HSE06 run on cubic Sr3SbBr3 (I4132, #214) finished: theoretical least direct gap = 2.28 eV
r²SCAN run on Fe2TaGa (Fm-3m) finished: formation energy = -0.15 eV per atom
r²SCAN run on rhombohedral YSnSb4Te4 (R-3m, #166) finished: density = 5.98 g/cm³, cohesive energy = 3.14 eV/atom, states at Fermi level = 0.032 per eV per atom
r²SCAN run on hexagonal SrB6C15N3 (P-6, #174) finished: magnetic moment = 0.00 μB per atom
r2SCAN+rVV10 run on triclinic TlBi15O8F32 (P1, #1) finished: shear modulus = 31 GPa, Young's modulus = 78 GPa
HSE06 run on cubic CuFe2O4 (Fd-3m, #227) finished: theoretical band gap = 1.76 eV
r2SCAN+U (on a learned potential's structures, which DFT didn't relax again where its forces were small, with any size correction from that potential's own relaxations) run on SrCa2N2 (Ibca), ion: Ca, by: vacancy, directions: 1 finished: migration barrier for Ca by vacancies along the easiest path = 0.90 eV
r2SCAN+rVV10 run on monoclinic thallium scandium indium selenide (Tl3ScIn2Se6) (C2/m, #12) finished: density = 7.13 g/cm³, cohesive energy = 3.64 eV/atom
HSE06 run on monoclinic silver copper tantalum oxide (AgCuTa2O6) (C2/m, #12) finished: theoretical band gap = 3.47 eV
r2SCAN+D4 run on orthorhombic Hg(NO3)2 (010) surface (Ccce, #68) finished: surface energy = 0.12 J/m²
QSGW run on rock-salt BaTe (Fm-3m, #225) finished: least direct gap by QSGW = 3.92 eV
r2SCAN+rVV10 run on Cs2Ba2Te3 (R-3m), (0001) surface finished: surface energy = 0.12 J/m²
r2SCAN+rVV10 run on orthorhombic cesium bismuth oxide (Cs4Bi2O5) (Cmcm, #63) finished: formation energy = -1.48 eV per atom
HSE06 run on monoclinic calcium dysprosium niobium oxide (Ca2DyNbO6) (Pc, #7) (remark: 4f levels left out) finished: theoretical band gap = 5.40 eV
r²SCAN run on monoclinic Rb2MgZn2Si2H10 (C2/m, #12) finished: magnetic moment = 0.00 μB per atom
r²SCAN run on orthorhombic intermetallic LaMn2Ni3 (001) surface (Cmmm, #65) finished: surface energy = 1.65 J/m²